Computed values

formula & system & functional & remark & net s spin on the atom (in its PAW sphere) [electrons] & net p spin on the atom (in its PAW sphere) [electrons] & net d spin on the atom (in its PAW sphere) [electrons] \\
\hline
a-InGaZnO4 (low density, 5.24 g/cc) & In atom (neighbours O at 2.07, 2.09, 2.20, 2.22 and 2.32 Å; nearest metal Zn at 2.82 Å; 5.71 Å from the defect) at an O vacancy holding one H (charge 0; as H on metal; the missing O was bonded to 1 In, 1 Ga and 1 Zn; nearest metals Zn at 2.1 Å, Ga at 2.2 Å, In at 2.3 Å, Zn at 2.8 Å and In at 3.0 Å) & LAK on r2SCAN geometries & a learned potential made the glass; this form is never the stable one in HSE06 & 0.002 & 0.000 & 0.000 \\